First-principles data

## K3HgI3 (space group R-3)
r2SCAN+rVV10 results
zz component of the K electric-field-gradient tensor in its principal axis system: -0.44 ×10²¹ V/m²
K quadrupolar asymmetry parameter η_Q: 0.50
absolute value of the nuclear quadrupole coupling constant of potassium: 0.645 MHz
K NQR frequency ν_NQR (highest line): 0.336 MHz
zz component of the I electric-field-gradient tensor in its principal axis system: -1.45 ×10²¹ V/m²
I quadrupolar asymmetry parameter η_Q: 0.38

## cubic ThBe13 (space group Fm-3c, cubic)
r2SCAN meta-GGA results
zz component of the Th electric-field-gradient tensor in its principal axis system: 0.00 ×10²¹ V/m²

## ramsayite (Na2Ti2Si2O9)
r2SCAN meta-GGA results
zz component of the Na electric-field-gradient tensor in its principal axis system: -0.72 ×10²¹ V/m²
Na quadrupolar asymmetry parameter η_Q: 0.87
absolute value of the nuclear quadrupole coupling constant of sodium: 1.81 MHz
Na NQR frequency ν_NQR (highest line): 1.01 MHz
zz component of the Ti electric-field-gradient tensor in its principal axis system: 3.15 ×10²¹ V/m²
Ti quadrupolar asymmetry parameter η_Q: 0.45

## Hf3Co4Zn (space group R-3m)
r2SCAN meta-GGA results
zz component of the Zn electric-field-gradient tensor in its principal axis system: 0.93 ×10²¹ V/m²
Zn quadrupolar asymmetry parameter η_Q: 0.00
absolute value of the nuclear quadrupole coupling constant of zinc: 2.74 MHz
Zn NQR frequency ν_NQR (highest line): 0.821 MHz

## tetragonal Y8SiBi5 (space group I-4, tetragonal)
r2SCAN+rVV10 results
zz component of the Si electric-field-gradient tensor in its principal axis system: 2.24 ×10²¹ V/m²
Si quadrupolar asymmetry parameter η_Q: 0.00

## orthorhombic SrLa3Au2 (space group Pmc21, orthorhombic)
r2SCAN meta-GGA results
zz component of the Sr electric-field-gradient tensor in its principal axis system: 0.73 ×10²¹ V/m²
Sr quadrupolar asymmetry parameter η_Q: 0.80
absolute value of the nuclear quadrupole coupling constant of strontium: 5.40 MHz
Sr NQR frequency ν_NQR (highest line): 0.851 MHz

## trigonal ordered Cd0.25Zn0.75O (space group P3m1, trigonal)
r2SCAN meta-GGA results
zz component of the Cd electric-field-gradient tensor in its principal axis system: -1.41 ×10²¹ V/m²
Cd quadrupolar asymmetry parameter η_Q: 0.00

## triclinic PdSeBr2 (space group P-1, triclinic)
r2SCAN+rVV10 results
zz component of the Se electric-field-gradient tensor in its principal axis system: 42.4 ×10²¹ V/m²
Se quadrupolar asymmetry parameter η_Q: 0.09

## orthorhombic KCaZnF6 (space group Imma, orthorhombic)
r2SCAN meta-GGA results
zz component of the K electric-field-gradient tensor in its principal axis system: 1.33 ×10²¹ V/m²
K quadrupolar asymmetry parameter η_Q: 0.19
absolute value of the nuclear quadrupole coupling constant of potassium: 1.94 MHz
K NQR frequency ν_NQR (highest line): 0.976 MHz
zz component of the Ca electric-field-gradient tensor in its principal axis system: -4.69 ×10²¹ V/m²
Ca quadrupolar asymmetry parameter η_Q: 0.09

## BaSrPd2Ga2 (space group P-3m1)
r2SCAN meta-GGA results
zz component of the Ga electric-field-gradient tensor in its principal axis system: 10.7 ×10²¹ V/m²
Ga quadrupolar asymmetry parameter η_Q: 0.00
absolute value of the nuclear quadrupole coupling constant of gallium: 44.2 MHz
Ga NQR frequency ν_NQR (highest line): 22.1 MHz

## monoclinic NbNi2Te3 (space group P21/m, monoclinic)
r2SCAN+rVV10 results
zz component of the Nb electric-field-gradient tensor in its principal axis system: -3.70 ×10²¹ V/m²
Nb quadrupolar asymmetry parameter η_Q: 0.14
absolute value of the nuclear quadrupole coupling constant of niobium: 28.6 MHz
Nb NQR frequency ν_NQR (highest line): 4.76 MHz

## hexagonal La5Sn3Se (space group P63/mcm, hexagonal)
r2SCAN meta-GGA results
zz component of the Sn electric-field-gradient tensor in its principal axis system: 10.3 ×10²¹ V/m²
Sn quadrupolar asymmetry parameter η_Q: 0.05
zz component of the Se electric-field-gradient tensor in its principal axis system: -2.48 ×10²¹ V/m²
Se quadrupolar asymmetry parameter η_Q: 0.00

## rhombohedral Sc3ZrCo8 (space group R3m, rhombohedral)
r2SCAN meta-GGA results
zz component of the Zr electric-field-gradient tensor in its principal axis system: -0.16 ×10²¹ V/m²
Zr quadrupolar asymmetry parameter η_Q: 0.00
absolute value of the nuclear quadrupole coupling constant of zirconium: 0.695 MHz
Zr NQR frequency ν_NQR (highest line): 0.208 MHz

## orthorhombic C5H9NO2 (space group P212121, orthorhombic)
r2SCAN+rVV10 results
zz component of the N electric-field-gradient tensor in its principal axis system: -5.41 ×10²¹ V/m²
N quadrupolar asymmetry parameter η_Q: 0.37
absolute value of the nuclear quadrupole coupling constant of nitrogen: 2.67 MHz
N NQR frequency ν_NQR (highest line): 2.25 MHz

## monoclinic Ba2Mn2As2O (space group C2/m, monoclinic)
r2SCAN meta-GGA results
zz component of the O electric-field-gradient tensor in its principal axis system: 2.98 ×10²¹ V/m²
O quadrupolar asymmetry parameter η_Q: 0.04
absolute value of the nuclear quadrupole coupling constant of oxygen: 1.84 MHz
O NQR frequency ν_NQR (highest line): 0.553 MHz

## MgAuF6 (space group C2/c)
r2SCAN meta-GGA results
zz component of the Mg electric-field-gradient tensor in its principal axis system: -2.15 ×10²¹ V/m²
Mg quadrupolar asymmetry parameter η_Q: 0.14
absolute value of the nuclear quadrupole coupling constant of magnesium: 10.3 MHz
Mg NQR frequency ν_NQR (highest line): 3.09 MHz

## triclinic SrMn(PO4)2 (space group P-1, triclinic)
r2SCAN+U results
zz component of the Sr electric-field-gradient tensor in its principal axis system: -3.14 ×10²¹ V/m²
Sr quadrupolar asymmetry parameter η_Q: 0.86
absolute value of the nuclear quadrupole coupling constant of strontium: 23.2 MHz
Sr NQR frequency ν_NQR (highest line): 3.62 MHz
zz component of the Mn electric-field-gradient tensor in its principal axis system: 5.55 ×10²¹ V/m²
Mn quadrupolar asymmetry parameter η_Q: 0.92

## hexagonal Y3Au7Sn3 (space group P63/m, hexagonal)
r2SCAN meta-GGA results
zz component of the Y electric-field-gradient tensor in its principal axis system: -5.74 ×10²¹ V/m²
Y quadrupolar asymmetry parameter η_Q: 0.25

## Y3Ge3Si2 (space group P-62m)
r2SCAN meta-GGA results
zz component of the Si electric-field-gradient tensor in its principal axis system: -3.10 ×10²¹ V/m²
Si quadrupolar asymmetry parameter η_Q: 0.00

## tetragonal Ti2RhGa2 (space group P4/mbm, tetragonal)
r2SCAN meta-GGA results
zz component of the Ti electric-field-gradient tensor in its principal axis system: -3.02 ×10²¹ V/m²
Ti quadrupolar asymmetry parameter η_Q: 0.12
absolute value of the nuclear quadrupole coupling constant of titanium: 18.1 MHz
Ti NQR frequency ν_NQR (highest line): 3.86 MHz
zz component of the Rh electric-field-gradient tensor in its principal axis system: 3.18 ×10²¹ V/m²
Rh quadrupolar asymmetry parameter η_Q: 0.00

## monoclinic Y5Ni (space group C2/m, monoclinic)
r2SCAN meta-GGA results
zz component of the Ni electric-field-gradient tensor in its principal axis system: 3.65 ×10²¹ V/m²
Ni quadrupolar asymmetry parameter η_Q: 0.40
absolute value of the nuclear quadrupole coupling constant of nickel: 14.3 MHz
Ni NQR frequency ν_NQR (highest line): 7.33 MHz

## cubic Fr2KTlBr6 (space group Fm-3m, cubic)
r2SCAN+rVV10 results
zz component of the Fr electric-field-gradient tensor in its principal axis system: 0.00 ×10²¹ V/m²
zz component of the K electric-field-gradient tensor in its principal axis system: 0.00 ×10²¹ V/m²
zz component of the Tl electric-field-gradient tensor in its principal axis system: 0.00 ×10²¹ V/m²
zz component of the Br electric-field-gradient tensor in its principal axis system: 26.7 ×10²¹ V/m²
Br quadrupolar asymmetry parameter η_Q: 0.00
absolute value of the nuclear quadrupole coupling constant of bromine: 199 MHz

## orthorhombic Sr5Si2As6 (space group Pbam, orthorhombic)
r2SCAN+rVV10 results
zz component of the Si electric-field-gradient tensor in its principal axis system: -1.72 ×10²¹ V/m²
Si quadrupolar asymmetry parameter η_Q: 0.76

## monoclinic V2CoPt2 (space group C2/m, monoclinic)
r2SCAN meta-GGA results
zz component of the V electric-field-gradient tensor in its principal axis system: 0.68 ×10²¹ V/m²
V quadrupolar asymmetry parameter η_Q: 0.90
absolute value of the nuclear quadrupole coupling constant of vanadium: 0.857 MHz
V NQR frequency ν_NQR (highest line): 0.168 MHz
zz component of the Co electric-field-gradient tensor in its principal axis system: 5.91 ×10²¹ V/m²
Co quadrupolar asymmetry parameter η_Q: 0.75